Q: What does kinetic Monte Carlo on r2SCAN give for oxygen on Pd(111), after 100 L of O2 at 300 K?
A: The Θ(O) is 0.21 ML.

Q: What does kinetic Monte Carlo on PET-MAD (a learned potential) give for oxygen adsorbed on a single atomic layer of palladium on ruthenium (0001) after a dose of 100 langmuir of O2 at 300 kelvin?
A: The Θ(O) is 0.52 ML.